Calculated properties

| Formula | Case | Theory | Remark | Result |
|---|---|---|---|---|
| α-cristobalite SiO2(101) with 4.9 single silanols per nm² | C atom (in C7H11NZr; bonded to H, 2 C and Zr; one of 5 alike) of the adsorbed product of the step O-Zr(C5H5)(NMe2)2* + H → O-Zr(C5H5)(NMe2)* + HNMe2 (earlier: ZrCp(NMe2)3 binds at O-H and loses NMe2 as HNMe2), coverage 0.61 per nm² | r2SCAN on r2SCAN+rVV10 geometries | the product may have lower forms | net Bader charge of the carbon atom in the ground state -0.18 e; Bader charge on core-ionised C, counting the hole's positive charge -1.27 e; Bader electron gain ΔN of the adsorbate in response to core ionization (overestimates the transferred charge) 0.14; CLS_max − CLS_min for C 1s over like atoms (initial state) 0.17 eV |
| (2×1)-reconstructed Si(100) surface with each dimer atom capped by one H | C atom (in C3CoNO4; bonded to O and Co; one of 3 alike) of reacted Co(CO)3(NO) (inserted into a surface Si-Si bond), coverage 0.85 per nm² | r2SCAN on r2SCAN+rVV10 geometries | other products may be lower; less sure, as electrons probably drifted into a level that the hole pulls down | Bader charge on core-ionised C, counting the hole's positive charge 0.38 e; Bader electron gain ΔN of the adsorbate in response to core ionization (overestimates the transferred charge) 0.40 |
| HfO2 (amorphous, 6.7 surface OH per nm²) | C atom (in CO2; bonded to 2 O, and to O of the surface) of reacted CO2 (turned into CHO3 (with OH from the slab, on Hf)), coverage 0.84 per nm² | r2SCAN on r2SCAN+rVV10 geometries | one small patch, and a learned potential made the glass; other products may be lower; less sure, as electrons probably drifted into a level that the hole pulls down | Bader charge on core-ionised C, counting the hole's positive charge 1.01 e; Bader electron gain ΔN of the adsorbate in response to core ionization (overestimates the transferred charge) 0.87 |
| Mo(110), with half a layer of O in threefold hollows (2×1) | C atom (in C6H13S; bonded to 3 H and C) of reacted HexSH (split into C6H13S (on Mo) and H (on Mo)), coverage 0.89 per nm² | r2SCAN on r2SCAN+rVV10 geometries | other products may be lower | net Bader charge of the carbon atom in the ground state -0.01 e |